TaRu5Si4 (space group #123) by DFT-HSE06 → atomic volume 12.8 Å³ per atom
PbF3 (space group Fm-3m) by DFT-r2SCAN → static relative permittivity 7.6
InGaAl2N3P (space group Pm) by DFT-PBEsol → atomic volume 13.8 Å³ per atom
Ga4AlSb5 (space group R3m) by DFT-r2SCAN → mass density 5.244 g/cm^3, mean nearest-neighbour distance 2.657 Å, length of lattice vector a 4.344 Å, c 53.16 Å, Sb-site bond length averaged over the 4 nearest neighbours 2.660 Å
CoB (space group Pnma), +1.6% biaxial strain in the (001) plane, other dimensions held by DFT-r2SCAN → average DOS within approximately ±0.2 eV of the Fermi level 0.230 states/eV per atom, strain energy 8.423 meV per atom, average in-plane normal stress (+ tensile, − compressive) 10.59 GPa
Ga3AlB3N7 (space group #160) by DFT-PBEsol → bulk modulus B 236 GPa
Co2NiGe2 (space group #160), under uniaxial strain of +1.6% in the [11-20] direction, other dimensions fixed by DFT-HSE06 → average DOS within approximately ±0.2 eV of the Fermi level 0.347 states/eV per atom, strain energy 3.141 meV per atom, uniaxial tensile stress (negative in compression) 5.254 GPa
PdIn2F6 (space group #225) by DFT (LDA) → average electron effective mass 1.15 mₑ
Ca4SeSF4 (space group #65) by PBE0 → transverse acoustic velocity vT in polycrystalline form 2.634 km s⁻¹, elastic Debye temperature θD 341.5 K
Pd4Au (space group Fmmm) by EAM (force field) → atomic volume 15.2 Å³ per atom
AgNi2Ga (space group P4/mmm) by DFT-HSE06 → atomic volume 12.9 Å³ per atom
Rb3AgBr2 (space group I4/mmm) by DFT-r2SCAN → average electron effective mass 0.47 mₑ
In2Al3AsBi4 (space group #160) by DFT (LDA) → enthalpy of formation -0.01 eV/atom
Mg4LaY (space group F-43m) by HSEsol → minimum optical phonon frequency ω_min at the Γ point (imaginary modes negative) 72.41 cm⁻¹
W2TaMo3 (space group #10) by LAK (remark: doubtful: it includes the strain energy of another functional's geometry) → enthalpy of formation -0.04 eV/atom
In2TeSSe (space group #9) by TASK → average electron effective mass 0.36 mₑ